Calculated properties

compound  system  method  remark  result
amorphous indium-zinc oxide (2:1 In:Zn)  In atom (bonded to 5 O; 3.16 Å from the defect) at interstitial H (charge -1; as H on metal; nearest metals In at 1.8 Å, In at 1.8 Å, In at 3.2 Å, In at 3.5 Å and In at 3.6 Å)  r²SCAN  such values missed their lab check, which had only other elements; a learned potential made the glass; usually not the lowest form at this charge; includes a lasting rearrangement of the glass  quadrupole coupling constant C_Q of ¹¹⁵In -213 MHz; quadrupole asymmetry parameter η 0.65
amorphous In-Zn oxide (In:Zn = 5:1)  In atom (bonded to 5 O; 3.76 Å from the defect) at an O vacancy (charge 0; the missing O was bonded to 3 In; nearest metals In at 1.7 Å, In at 1.8 Å, In at 2.1 Å, In at 3.5 Å and In at 3.8 Å)  LAK on r2SCAN geometries  such values missed their lab check, which had only other elements; a learned potential made the glass; it may ionize in a larger cell; the sign means little, as η is near 1  quadrupole coupling constant C_Q of ¹¹⁵In -77 MHz